monoclinic ZrO2, complex of F substituting for O and F substituting for O, charge +1, spin 1/2, on the O site with 3 Zr at a mean 2.09 Å and the O site with 3 Zr at a mean 2.09 Å, about C1 symmetry, nucleus: Zr with 5 O at 2.11 to 2.20 Å and 2 F at 2.21 Å, with the most spin; r²SCAN on HSE06 geometries (remark: hardly checked against measurements for such a metal; the orbital term is left out, and may be large; the isotropic part lacks core polarization; in a test radical the isotropic part was over 25% off the all-electron value); axial ⁹¹Zr hyperfine coupling b (A∥ = a + 2b): -11.5 MHz